Simulation summary

Crystal & System & Method & Remark & Tantalum 4f7/2 electron binding energy below the Fermi level after calibration against a single experimental peak [eV] \\
\hline
bare cubic TaN(100), distorted & surface Ta atom (bonded to 5 N, and to C of the adsorbate; 0.6 Å below the adsorbate-free surface's top heavy atom) beside reacted hexafluorobutadiene (split into C4F2 (on N and Ta) and 4 × F (on Ta)), coverage 0.65 per nm² & PBEsol ΔSCF on r²SCAN+rVV10 geometries & its lab check passed, but had no case like this; the thin slab distorts; the surface is metastable, as it has a lower form; the slab is probably too thin, so it may be 0.4 eV off; its calibration, in a metal, may not carry over; other products may be lower & 23.75 \\